First-principles data

## NaAgSnBr4 [No. 74]
r2SCAN+rVV10 results
distance between the nearest silver and bromine atoms: 2.64 Å
distance between the nearest sodium and bromine atoms: 2.90 Å
distance between the nearest tin and bromine atoms: 2.95 Å

## MgRuSi [No. 62]
r²SCAN results
interband imaginary permittivity ε″ at 0.5 eV: 52
interband imaginary permittivity ε″ at 0.75 eV: 42
interband imaginary permittivity ε″ at 1 eV: 31
interband imaginary permittivity ε″ at 1.25 eV: 32
interband imaginary permittivity ε″ at 1.5 eV: 30
interband imaginary permittivity ε″ at 2 eV: 19

## SrEuCu2Sn4 [No. 38]
r²SCAN results
unscreened plasma frequency: 3.61 eV
root mean square (RMS) electron velocity on the Fermi surface: 5.68 ×10⁵ m/s
ρ0 × λ: 23.5 ×10⁻¹⁶ Ω m²
ħω_p,min: 2.08 eV
ωp,max: 4.18 eV
ρλ product along the best axis: 18.2 ×10⁻¹⁶ Ω m²

## shandite-type Ni3Pb2Se2 [R-3m]
r²SCAN results
d ln μ/d ln V of the magnetic moment μ: -2.63
bulk modulus B: 65.3 GPa

## Ta3SIBr6 [No. 156]
r2SCAN+rVV10 results
in-plane (ab) hole effective mass: 6.0 m0
effective hole mass along the crystallographic c axis: 7.2 m0

## La5PS4 [No. 139]
r2SCAN+rVV10 results
C11: 144 GPa
C12: 86.2 GPa
C13: 26.3 GPa
C33: 205 GPa
C44: 27.1 GPa
C66: 90.5 GPa

## Ni2AuIn [No. 119]
r²SCAN results
interband imaginary permittivity ε″ at 3 eV: 10
interband imaginary permittivity ε″ at 5 eV: 6.6

## NiGaGe [F-43m]
r²SCAN results
compression modulus: 120 GPa

## MgCdPu2O8 [Cmmm]
r²SCAN results
energy above the hull (EAH): 13 meV atom⁻¹
cohesive energy per atom: 5.15 eV atom⁻¹
density ρ: 7.96 g cm⁻³
E_form (SOC): -2.566 eV atom⁻¹

## Heusler Ru2TaAl
r²SCAN results
absorption cross section per unit volume of a small sphere in water from 400 to 700 nm: 5.1 μm²/μm³
absorption cross section per unit volume of a small sphere in water from 700 to 1350 nm: 1.5 μm²/μm³

## CsLiMoO4 [No. 173]
r²SCAN results
mean Bader charge on cesium atoms: 0.90 e
mean Bader charge on lithium atoms: 0.90 e
mean Bader charge on molybdenum atoms: 2.69 e
mean Bader charge on oxygen atoms: -1.12 e

## RbLaIn2Br6 [No. 146]
r2SCAN + spin-orbit coupling results
r²SCAN bandgap including SOC: 3.11 eV

## Sc5Ru4Pd [No. 123]
r²SCAN results
mean Bader charge on scandium atoms: 1.50 e
mean Bader charge on ruthenium atoms: -1.54 e
mean Bader charge on palladium atoms: -1.33 e

## Zr5IrZn4 [No. 123]
r²SCAN results
Zr 4d PDOS per atom integrated over occupied states: 3.4
zirconium 4d band centre (filled states only, Fermi level at zero): -2.14 eV
Ir 5d PDOS per atom integrated over occupied states: 8.0
iridium 5d band centre (filled states only, Fermi level at zero): -3.44 eV
Zn 3d PDOS per atom integrated over occupied states: 9.9
zinc 3d band centre (filled states only, Fermi level at zero): -7.45 eV

## FeIrGa [No. 189]
r²SCAN results
Fe 3d PDOS per atom integrated over occupied states: 6.5
iron 3d band centre (filled states only, Fermi level at zero): -3.50 eV
Ir 5d PDOS per atom integrated over occupied states: 8.1
iridium 5d band centre (filled states only, Fermi level at zero): -3.24 eV
Ga 4s PDOS per atom integrated over occupied states: 1.2
gallium 4s band centre (filled states only, Fermi level at zero): -7.56 eV

## Ag6GaSn [No. 123], 119Sn Mössbauer parameters
r²SCAN results
Sn Mössbauer isomer shift with respect to CaSnO3 or SnO2: 2.13 mm/s
ΔEQ(Sn): -0.11 mm/s
tin electric field gradient (Vzz): 1.34 ×10²¹ V/m²
asymmetry parameter of the electric field gradient at Sn: 0.00

## Y2Hf2O5Se2 [No. 139]
r²SCAN results
conduction-band effective mass: 0.73 m0

## RbPdNp2S4 [No. 63]
r²SCAN results
Rb 4p PDOS per atom integrated over occupied states: 6.0
rubidium 4p band centre (filled states only, Fermi level at zero): -11.18 eV
Pd 4d PDOS per atom integrated over occupied states: 9.2
palladium 4d band centre (filled states only, Fermi level at zero): -2.49 eV
Np 6d PDOS per atom integrated over occupied states: 2.1
Np 5f PDOS per atom integrated over occupied states: 4.1

## Ni3RhSi2 [No. 26]
r²SCAN results
mean Bader charge on nickel atoms: -0.27 e
mean Bader charge on rhodium atoms: -0.55 e
mean Bader charge on silicon atoms: 0.67 e

## Y8C3NSe4 [No. 166]
r²SCAN results
bandwidth of hyperbolic dispersion: 0.05 eV
⟨ε2^inter⟩ (800–2500 nm): 0.28

## K3SiSe3 [No. 12]
r2SCAN+rVV10 results
compression modulus: 23 GPa

## TiTcCoGe [No. 216]
HSE06 results
calculated minimum direct band gap: 0.89 eV
calculated SOC-corrected band gap: 0.87 eV
calculated smallest direct gap including spin–orbit coupling (SOC): 0.87 eV

## Ba3GdIrO6 [No. 167]
r²SCAN results
in-plane (ab) hole effective mass: 5.1 m0
effective hole mass along the crystallographic c axis: 7.5 m0

## BaMgAl [No. 12]
r²SCAN results
g(EF): 0.66 per eV per atom

## TiRh6Ga [No. 123]
r²SCAN results
compression modulus: 246 GPa

## Y2Zn2In [No. 65]
r²SCAN results
g(EF): 0.71 per eV per atom

## MnCr2TaO8 [No. 65]
r2SCAN+U results
manganese electric field gradient (Vzz): 0.86 ×10²¹ V/m²
asymmetry parameter of the electric field gradient at Mn: 0.83
size of the Mn NMR quadrupolar coupling CQ: 6.83 MHz
maximum manganese nuclear quadrupole resonance (NQR) frequency: 1.86 MHz
chromium electric field gradient (Vzz): -4.79 ×10²¹ V/m²
asymmetry parameter of the electric field gradient at Cr: 0.77

## LaMg2GaSi [No. 107]
r²SCAN results
formation energy from the elements: -0.51 eV atom⁻¹

## CaGaGe [No. 44]
r²SCAN results
interband imaginary permittivity ε″ at 3 eV: 16
interband imaginary permittivity ε″ at 5 eV: 6.7

## La5AsTe5 [C2/m]
r2SCAN+rVV10 results
formation energy from the elements: -1.85 eV atom⁻¹

## HfNiRu2B [No. 123]
r²SCAN results
PDOS(EF) of hafnium 5d orbitals per eV per atom of Hf: 0.044
PDOS(EF) of nickel 3d orbitals per eV per atom of Ni: 0.26
PDOS(EF) of ruthenium 4d orbitals per eV per atom of Ru: 0.39
PDOS(EF) of boron 2p orbitals per eV per atom of B: 0.031

## Cu2MnTeO6 [No. 146]
r2SCAN+U results
magnetic moment: 0.30 Bohr magnetons per atom